Calculated properties

H-covered, 2×2-reconstructed GaP(001) surface, neutral Si atom on Ga's site, 1 H atom per dimer, A<sub>cell</sub> = 1.18 nm² by rev-vdW-DF2//r2SCAN+rVV10 (remark: r2SCAN+rVV10 missed its lab check) → segregation energy from the tenth atomic layer to the second atomic layer (negative if favourable) -0.35 eV, segregation energy from the tenth atomic layer to the fourth atomic layer (negative if favourable) -0.36 eV, segregation energy from the tenth atomic layer to the sixth atomic layer (negative if favourable) -0.07 eV, segregation energy from the tenth atomic layer to the eighth atomic layer (negative if favourable) -0.08 eV
H-covered, 2×2-reconstructed InP(001) surface, neutral Al atom on In's site, 1 H atom per dimer, A<sub>cell</sub> = 1.39 nm² by HSE06-D3(BJ)//r2SCAN+rVV10 (remark: r2SCAN+rVV10 missed its lab check) → segregation energy from the tenth atomic layer to the second atomic layer (negative if favourable) 0.12 eV, segregation energy from the tenth atomic layer to the fourth atomic layer (negative if favourable) -0.21 eV, segregation energy from the tenth atomic layer to the sixth atomic layer (negative if favourable) 0.00 eV, segregation energy from the tenth atomic layer to the eighth atomic layer (negative if favourable) -0.06 eV